Computed values

| formula | symmetry | case | functional | remark | calculated E<sub>g</sub> [eV] |
|---|---|---|---|---|---|
| intermetallic ZrAgZn<sub>2</sub> | Fm-3m | - | HSEsol+SOC | - | 0.00 |
| hafnium tin selenide (Hf<sub>2</sub>SnSe<sub>6</sub>) | P-3m1 | biaxially strained by +1.5% in the (0001) plane | optB88-vdW | - | 0.43 |
| Y<sub>2</sub>Br<sub>4</sub>ICl | Cm | - | DD-r2SCANH | - | 6.07 |
| intermetallic NiCuAl | Imma | - | PBEsol+DMFT | - | 0.00 |
| Cs2SeF2Br4 | I4/mmm | - | HSE06 | - | 2.65 |
| Sr2CoZnO2Se2 | P3m1 | -0.5% uniaxial strain along [11-20] | HSE06 | not the ground state | 2.64 |
| cesium silver bromide (Cs<sub>3</sub>AgBr<sub>4</sub>) | Pm-3m | - | HSE06 | - | 2.58 |
| francium zinc antimonide (Fr<sub>4</sub>ZnSb<sub>2</sub>) | R-3m | - | HSE06 | - | 0.93 |